DFT results

[r²SCAN] D022 WNi₃(100), 8.9 Å slab: surface energy σ = 2.99 J/m^2
[r²SCAN] Tl₂SeI₄(101) (I4/mmm), 5.9 Å slab: surface energy σ = 0.07 J/m^2
[r²SCAN+D3(BJ)-ATM] Ti₃Se(010) (Cmcm), 4.7 Å slab: surface energy σ = 2.26 J/m^2
[HISS+SOC] PtPdCu2 (Fm-3m), (110) surface, 4.2 Å film (remark: doubtful: it includes the strain energy of another functional's geometry): surface energy σ = 1.54 J/m^2
[LDA] NbNi(110) (P4/mmm), 9.6 Å slab (remark: doubtful: it includes the strain energy of another functional's geometry): surface energy σ = 2.61 J/m^2
[HSE12s] ScTiIr (Pnma), (010) surface, 8.6 Å film (remark: doubtful: it includes the strain energy of another functional's geometry): surface energy σ = 1.95 J/m^2
[r²SCAN] YAuIn(101̄0) (P6̄2m), 13.2 Å slab: surface energy σ = 1.35 J/m^2
[r²SCAN+SOC] Pd₂AuBi(110) (Fm3̄m), 9.3 Å slab: surface energy σ = 0.73 J/m^2